Task: estimate the MS2 result for RhAgCuAl in #216.
Answer: density of states within about 0.2 eV of the Fermi level 0.442 states/eV per atom and mean Fermi velocity 6.851 10⁵ m/s

Task: estimate the CHGNet 0.3.0 (machine-learned potential) result for ordered Si1.5Ge0.5C in #9 (biaxially strained by +2.4% in the (001) plane).
Answer: energy relative to the unstrained cell 13.50 meV/atom and mean in-plane stress, positive in tension 6.862 GPa

Task: estimate the DFT (r2SCAN) result for a sheet of Bi3SbTe6 (+1.5% in-plane biaxial strain).
Answer: ionization potential 5.46 eV

Task: estimate the HSE06+D3(BJ) result for ordered MgSe0.5Te0.5 in #31.
Answer: calculated smallest direct gap 2.845 eV

Q: What does optB88-vdW give for WZr3Te8 in #44 (constrained to the WMo3Te8 lattice)?
A: The density of states within about 0.4 eV of the Fermi level is 0.764 states/eV per atom.

Task: estimate the SevenNet-0+D3(BJ) (machine-learned potential) result for ordered In2S2.5Se0.5 in #5 (biaxially strained by +0.8% in the (010) plane).
Answer: energy relative to the unstrained cell 0.676 meV/atom and mean in-plane stress, positive in tension 0.583 GPa

Task: estimate the PBE+D3(BJ) result for K3HI2 in #123.
Answer: calculated band gap 3.53 eV

Q: What does HSEsol give for ordered Ga0.5Al0.5P in #156 (ordered, space group P3m1, 25% unlike pairs) (remark: doubtful: it includes the strain energy of another functional's geometry)?
A: The energy relative to the P3m1 order with 38% unlike pairs is -0.666 meV/atom.

Q: What does DFT (PBEsol) give for AlVAs2Br2 in #119 (biaxially strained by +1% in the (001) plane) (remark: doubtful)?
A: The volume is 22.3 Å³/atom.

Task: estimate the HSEsol result for a sheet of SbTaC2 (remark: doubtful).
Answer: electron affinity 5.01 eV

Q: What does DFT (PBEsol) give for Al5N4As in #82?
A: The static dielectric constant is 11.1.

Q: What does MACE-MPA-0 (machine-learned potential) give for Ba2ScNbO6 in #123?
A: The volume is 14.6 Å³/atom.

Task: estimate the DFT (r2SCAN) result for ZnO (+3.6% [0001]/[11-20] shear strain).
Answer: calculated smallest direct gap 1.141 eV
As measured, unstrained ZnO (wurtzite, P63mc) has a band gap of 3.2 eV.

Task: estimate the DFT (r2SCAN) result for ordered Ba0.5Sr0.5Fe2Se3 in #38 (non-spin-polarized) (remark: doubtful: it includes the strain energy of another functional's geometry).
Answer: energy relative to the ferromagnetic start 933.3 meV per Fe atom

Task: estimate the PET-OMat-S (machine-learned potential) result for SrEuTi2O6 in #225.
Answer: volume 12.2 Å³/atom

Q: What does PET-MAD-S 1.6 (machine-learned potential) give for HfTiC in R3m?
A: The formation energy is -0.73 eV/atom.